DFT results

[PET-OMat-S (machine-learned potential)] MgIr2Sn2 [P-3m1]: bulk elastic modulus = 118 GPa
[optB86b-vdW] Cd5Zn [P-6m2, no. 187]: average DOS within approximately ±0.2 eV of the Fermi level = 0.298 states/eV per atom
[HSE06] silicon carbide (SiC) [P4_2/mnm, no. 136], -3% strain applied along the [100] axis: calculated smallest direct gap = 3.537 eV; vs measured: unstrained SiC (3C, F-43m): smallest direct gap 6.0 eV (298 K)
[EAM (force field)] AgAl7 [P-1]: atomic volume = 16.7 A^3/atom
[PBEsol] BeCuAgGeS4 [I-4]: electron effective mass m* = 0.15 m0
[PBEsol] HfMoSi2C4 [P3m1, no. 156], +1% (0001) biaxial strain (remark: doubtful: the average over energy may be far from the value at the Fermi level itself, and can even change the other way): average DOS within approximately ±0.2 eV of the Fermi level = 0.342 states/eV per atom
[HSE06] ordered Sn0.4Ge0.2Si0.4 [R-3m, no. 166] (remark: doubtful): calculated energy gap = 0.27 eV
[SevenNet-0 (machine-learned potential)] Li2BiSbSe4 [P2/m, no. 10]: minimum optical phonon frequency ω_min at the Γ point (imaginary modes negative) = -38.16 cm^-1
[r2SCAN] Mg2Y [I4/mmm, no. 139]: average DOS within approximately ±0.2 eV of the Fermi level = 0.772 states/eV per atom, average Fermi velocity = 4.839 10⁵ m/s, direction-averaged ω_p = 4.805 eV, basal-plane Drude plasma energy ħω_p = 4.967 eV, c-axis Drude plasma frequency = 4.464 eV, direction-averaged ρλ = 13.05 10⁻¹⁶ Ω m²
[TPSSh] LaAuSe2 [Pnnm], on the lattice of LaAuS2: calculated smallest direct gap = 1.999 eV
[vdW-DF-C09] CsSbS2 [R-3m, no. 166]: formation enthalpy = -0.95 eV atom⁻¹
[MS2] Rb2AsPSe6 [Imm2, no. 44] (remark: doubtful: the cell and its end members may not have kept one structure): mixing energy relative to RbPSe3 and RbAsSe3 in the Immm structure = 0.818 meV atom⁻¹